First-principles data

Compound  Space group  Case  Theory  Remark  Result  experimental value
SnVMn$_2$  Fm-3m  -  PBEsol  -  volume 13.1 A^3/atom  -
SnSr$_2$Cl$_6$  Immm  -  r2SCAN+rVV10  -  volume 27.6 A^3/atom  -
YNaSi$_2$O$_6$  P2$_1$/c  -  r²SCAN  -  ΔE$_f$ -3.16 eV/atom  -
Zn$_4$RbP$_3$  P4/mmm  -  r2SCAN+rVV10  -  bulk elastic modulus 46 GPa  -
NaO2  Pnnm  -  HSE06  -  theoretical smallest direct band-gap energy E$_g$,dir 2.58 eV; D$_{calc}$ 2.22 g/cm³  density 2.25 g/cm³ (marcasite type (III), below -77 C)
Dy4Ir7Sn6  R-3m  -  r²SCAN  -  D$_{calc}$ 12.85 g/cm³; formation energy ΔE$_{cp}$ relative to the most competing phases 108 meV/atom; total DOS at the Fermi energy 0.28 per eV per atom  -
MnTiSb  F-43m  -  r²SCAN  -  D$_{calc}$ 6.28 g/cm³; cohesive energy per atom 3.76 eV/atom; total DOS at the Fermi energy 0.268 per eV per atom  -
CrNaCs$_2$Cl$_6$  Fm-3m  -  r2SCAN+rVV10  -  magnetic moment 0.00 Bohr magnetons per atom  -
BeYbO$_2$  P2$_1$/c  -  r²SCAN  -  ΔE$_f$ -2.92 eV/atom  -
CdBiSe$_2$Br  Pnma  -  HSE06  -  theoretical smallest direct band-gap energy E$_g$,dir 2.20 eV  -
H$_6$O$_2$MnF$_6$  P321  -  r2SCAN+rVV10  -  ΔE$_f$ -1.81 eV/atom  -
HfZrO  P3m1  -  r²SCAN  -  magnetic moment 0.00 Bohr magnetons per atom  -
V$_2$NaO$_4$  Ama2  element: Na  r2SCAN+U  -  mean Na extraction potential from full to zero Na content 3.10 V  -
PbBa$_2$O  I4/mcm  -  PBE  -  D$_{calc}$ 5.88 g/cm³; formation energy ΔE$_{cp}$ relative to the most competing phases 4 meV/atom; cohesive energy per atom 4.01 eV/atom; total DOS at the Fermi energy 0.64 per eV per atom  -
KHCO3  P-1  -  DD-RSH-CAM  -  theoretical difference between the lowest direct and fundamental band gaps (E$_{dir}$ − E$_g$) in DD-RSH-CAM 0.21 eV  -
ThRu3C  Pm-3m  no spin  r²SCAN  -  theoretical energy band gap 0.00 eV  -
ReNaO$_4$  P-43m  -  r²SCAN  -  D$_{calc}$ 4.58 g/cm³; formation energy ΔE$_{cp}$ relative to the most competing phases 47 meV/atom; cohesive energy per atom 5.27 eV/atom  ReNaO4 (I41/a): density 5.24 g/cm³
Hg$_4$AsSeI  R3m  -  r2SCAN+rVV10  -  D$_{calc}$ 7.74 g/cm³; formation energy ΔE$_{cp}$ relative to the most competing phases 74 meV/atom; cohesive energy per atom 1.55 eV/atom  -
MoCdBr$_6$  C2  -  r2SCAN+rVV10  -  volume 29.6 A^3/atom  -
VCrNiO$_5$  C2/c  -  r2SCAN+rVV10  the magnetic order is undecided  maximum local magnetic moment 2.31 Bohr magnetons; J$_s$ 0.00 T; energy of the lowest non-ferromagnetic order relative to the ferromagnetic state -33 meV per magnetic atom  -
TaAgSe$_2$  P6$_3$/mmc  -  HSEsol  -  ΔE$_f$ -0.61 eV/atom  -
PtCa$_3$O  Pm-3m  -  PBE  -  ΔE$_f$ -1.51 eV/atom  -
Cr2F7  C2/c  -  r2SCAN+U  -  volume 13.4 A^3/atom  -
K3BF6  I4/m  -  r2SCAN0  -  theoretical smallest direct band-gap energy E$_g$,dir 10.19 eV; D$_{calc}$ 2.98 g/cm³; formation energy ΔE$_{cp}$ relative to the most competing phases 325 meV/atom  -